Computed values

* B2CuLa2N2Rh [P-4m2]: r²SCAN K_0 157 GPa
* AlCuNb [Imma], keeping the ZrCuAl lattice: r²SCAN+rVV10 electronic density of states near the Fermi level (within about 0.2 eV) 0.549 states/eV per atom
* AlFeGa [Pmmm]: MACE-MPA-0 (machine-learned potential) minimum optical phonon frequency ω_min at the Γ point (imaginary modes negative) 142.7 1/cm
* Ta6Pt7 [R-3m]: PET-OMat-S (machine-learned potential) volume per atom 17 Å^3/atom